Calculated properties

| crystal | system | theory | remark | pristine-wall migration barrier for the same area of wall [eV] |
|---|---|---|---|---|
| Al_Hf + V_O complex at the (010)-plane 180° domain wall in Pca2₁ orthorhombic HfO2 | with the tetragonal pattern reversed and the polar layers in register, which is locally Pbca, charge +1, defect at (0, 0, 0) and (0.25, -0.25, 0.25) of the non-polar parent's cell, 3-fold O site, one defect per 53 Å² of wall, wall moving with oxygen staying in its cation tetrahedron | HSE06 on r2SCAN+rVV10 geometries | not checked against measurements | 1.934 |
| Y_Hf + V_O complex at the (010)-plane 180° domain wall in Pca2₁ orthorhombic HfO2 | tetragonal order retained and polar layers in registry across the DW, defect charge +1, sites (0, 0, 0) and (0.25, -0.25, -0.25) of the nonpolar reference cell, O site coordination 3, 1 pair/53 Å² of DW, DW propagation by intra-tetrahedral O displacement | LDA on r2SCAN+rVV10 geometries | not checked against measurements | 0.191 |
| tetragonal PbTiO3:Mg (Mg_Ti at a head-to-tail 90° DW, wall plane (101)) | one defect per 89 Å² of domain wall, in charge state -2, at reduced coordinates (0.5, 0.5, 0.5) of the nonpolar parent cell | PBEsol on r2SCAN+rVV10 geometries | not checked against measurements; a lower bound | 0.047 |
| proton bound to O at the 180° domain wall on (11-20) in R3c LiNbO3 | Y wall, q = +1, defect at rhombohedral fractional coordinates (0.625, 0.875, 0.25) of the non-polar parent, wall area per defect 82 Å² | r2SCAN+rVV10 | not checked against measurements | 0.212 |
| La_Zr + V_O complex at the (010)-plane 180° domain wall in Pca2₁ orthorhombic ZrO2 | with tetragonal displacements inverted across the wall and no slip of the polar layers, giving local Pbca order, defect associate of charge +1 occupying (0, 0, 0) and (0.25, -0.25, -0.25) in reduced coordinates of the nonpolar parent, 3-fold oxygen site, 54 Å² of wall per associate, wall motion taking oxygen across the cation plane | r2SCAN+rVV10 | not checked against measurements | 0.656 |
| V_O at the 180° domain wall parallel to (100) in the polar orthorhombic Pca2₁ phase of Hf0.5Zr0.5O2 | cations ordered in alternating (001) layers, wall conserving the tetragonal pattern and polar-layer registry, q = 0 defect on a 4-coordinate O site, (0.25, 0.25, 0.25) in the paraelectric parent cell, one per 51 Å² of wall, switching path with O inside its cation tetrahedron throughout | PBEsol on r2SCAN+rVV10 geometries | not checked against measurements; depends on the cell's width | 0.294 |
| a vacancy of N at the 180° domain wall on (10-10) in wurtzite AlN | the zigzag inversion boundary IDB*, at -2% biaxial strain across the polar axis, charge +1, one defect per 92 Å² of wall, wall moving held flat | r2SCAN on r2SCAN+rVV10 geometries | not checked against measurements | 3.798 |
| proton bound to O at the 180° domain wall on (100) in tetragonal BaTiO3 | epitaxially strained to SrTiO3 (a and b fixed), charge state q = +1, defect at fractional coordinates (0.5, 0, 0.5) of the non-polar parent cell, one defect per 65 Å² of wall, planar wall motion | r2SCAN+rVV10 | not checked against measurements | 0.296 |